DFT results

Ru(0001) with a quarter monolayer of atomic oxygen adsorbed at hcp hollows in a (2×2) arrangement, surface Ru atom (bonded to 9 Ru, and to F of the adsorbate; 1.2 Å below the adsorbate-free surface's top heavy atom) beside intact adsorbed CH2F2, surface concentration Γ = 0.99 nm⁻² by PBEsol ΔSCF on r2SCAN+rVV10 geometries (remark: its lab check passed, but had no case like this) -> EB(Ru 3d5/2) (EF = 0, calibrated to one experimental line) 279.64 eV, Ru 3d5/2 chemical shift referenced to the substrate's own Ru 3d5/2 line -0.35 eV